## Na₂CrBr₄ in C2/m
r²SCAN+U+rVV10 results
m_h at 29° to [001]: 4.3 m0
m_h* (∥ b): 7.5 m0
hole effective mass along a direction 4° from [101]: 20 m0

## CuPuF₆ in P-1
DFT (r2SCAN) results
hole effective mass at 10° from the normal to the bc plane: 1.7 m0
effective hole mass along a direction 7 degrees from the crystallographic b axis: 8.2 m0
m_h at 9° to [001]: 9.5 m0

## Bi7ScTi6O24 in P1
DFT (r2SCAN) results
effective hole mass along a direction 8 degrees from the crystallographic b axis: 2.5 m0
hole mass 8° off the a-axis: 8.7 m0

## CsLuFeS3 in Cmcm
r²SCAN+rVV10 results
a-axis hole mass m_h,a: 0.64 m0
hole eff. mass (c direction): 0.74 m0

## SmHoBr3 in C2/m
r²SCAN+rVV10 results
m_h* (∥ b): 1.4 m0
a-axis hole mass m_h,a: 3.8 m0

## Na₄PdU₃N₈ in C2/m
DFT (r2SCAN) results
a-axis hole mass m_h,a: 1.7 m0
m_h* (∥ b): 2.7 m0
out-of-plane hole effective mass (⊥ ab): 18 m0

## V₂Ru₂SbAs in Pm
DFT (r2SCAN) results
m_h* (∥ b): 0.73 m0
hole effective mass along a direction 15° from [10−1]: 0.90 m0
hole effective mass along a direction 15° from [101]: 1.1 m0

## Cr₂VMoO₆ in R3
r²SCAN+U results
hole effective mass m_h* in the (001) plane: 6.7 m0
hole eff. mass (c direction): 5.5 m0